Simulation summary

Q: What does r²SCAN+rVV10 give for the reaction Ge2H6(g) → Ge2H5* + H* (dissociative adsorption) at the two atoms of the upper terrace's last dimer (bare Si and bare Si) on clean Si(001)-2×1 with rebonded SB steps (4.73 nm² cell) (remark: the steps were kept buckled, though a level form with spins is lower in some methods)?
A: The Ge-Si bond length of the newly formed bond in the product is 2.38 angstrom and the H-Si bond length of the newly formed bond in the product is 1.49 angstrom.